Simulation summary

* Hf3Au4Sn4 (space group I-42m): DFT-r2SCAN 5p orbital population per Sn atom (occupied states) 3.1, DOS-weighted average of E − E_VBM over occupied Sn 5p states -2.84 eV
* Nb2Mo (space group I4/mmm): DFT-r2SCAN main component V_zz of the EFG tensor at Nb 0.01 ×10²¹ V/m², main component V_zz of the EFG tensor at Mo 0.05 ×10²¹ V/m², asymmetry parameter of the electric field gradient at Mo 0.00, magnitude of the Mo quadrupole coupling constant 0.024 MHz, highest Mo NQR frequency 0.007 MHz
* PbBi2Te2S2 (space group R-3m): r2SCAN+rVV10 in-plane (ab) electron effective mass 0.12 m_0, m_e*[001] 0.26 m_0
* LiH4IO6·H2O (space group P-1): r2SCAN+rVV10 H–O nearest-neighbor distance 0.97 Å, I–O nearest-neighbor distance 1.80 Å, Li–O nearest-neighbor distance 1.98 Å
* CsKInCl3 (space group C2/m): r2SCAN+rVV10 average volume per atom 34.4 Å^3/atom
* MgZnSe2 (space group P3m1): r2SCAN shifted to the HSE06 gap long-wavelength refractive index 2.46, ε_∞ 6.05, index of refraction n for 589 nm light 2.64, long-wavelength birefringence 0.048, refractive-index anisotropy at 589 nm 0.058, direct-transition absorption onset at α = 1 × 10⁴ cm⁻¹ 2.38 eV
* Ca2VF8 (space group C2/m): r2SCAN+U elastic constant C11 142 GPa, elastic constant C12 24.1 GPa, elastic constant C13 62.0 GPa, elastic constant C22 146 GPa, elastic constant C23 40.1 GPa, elastic constant C33 142 GPa
* CeRh2P2 (space group P4/nmm): DFT-r2SCAN (remark: metallic, and in good metals electrons carry most of the heat) Pugh's ductility index (B/G) 2.26, longitudinal wave velocity 5.59 km/s, shear wave velocity 2.95 km/s, average sound velocity 3.30 km/s, θ_D 386 K, minimum lattice thermal conductivity κ_min 0.99 W/(m K)
* MgPt5Au2 (space group I4/mmm): DFT-r2SCAN calculated band gap in the presence of spin-orbit coupling 0.00 eV
* Sc6CuGa5 (space group Cmmm): DFT-r2SCAN main component V_zz of the EFG tensor at Cu -0.26 ×10²¹ V/m², asymmetry parameter of the electric field gradient at Cu 0.71, magnitude of the Cu quadrupole coupling constant 1.40 MHz, highest Cu NQR frequency 0.756 MHz
* SrCa3Ni2 (space group C2/m): r2SCAN+rVV10 shear modulus μ 13.5 GPa, Young's modulus E 33.4 GPa, Poisson's ratio σ 0.24, calculated density 2.96 g cm⁻³, bulk modulus B 20.8 GPa, elastic anisotropy (universal index) 0.74
* Hf4ZrCu (space group P4/mmm): DFT-r2SCAN R(450 nm) 50 %, R(550 nm) 53 %, R(633 nm) 61 %, R(650 nm) 61 %